DFT results

1. ZnCaBaP2 (space group Cmc2_1, orthorhombic), n-type carriers: HSE06+SOC thermopower S with 1e+18 carriers/cm³ at 600 K -485 uV/K, thermopower S with 1e+19 carriers/cm³ at 600 K -290 uV/K, thermopower S with 1e+20 carriers/cm³ at 600 K -121 uV/K
2. Cd4Te2SeS (space group I-42m, tetragonal): r2SCAN+rVV10 vib. free energy (50 K) 21 meV atom⁻¹, vib. free energy (100 K) 13 meV atom⁻¹, vib. free energy (200 K) -15 meV atom⁻¹, vib. free energy (298 K) -55 meV atom⁻¹, vib. free energy (600 K) -222 meV atom⁻¹, vib. free energy (1000 K) -504 meV atom⁻¹
3. Th3As4 (space group I-43d, cubic): r2SCAN+rVV10 formation energy per atom -1.57 eV per atom
4. ordered AlSb0.25As0.75 (space group P-43m, cubic): r²SCAN constant-volume temperature coefficient of the bandgap at room temperature -0.35 meV/K, explicit (electron-phonon) part of the zero-point shift of Eg -67 meV, constant-volume vibrational band-gap renormalisation at room temperature -138 meV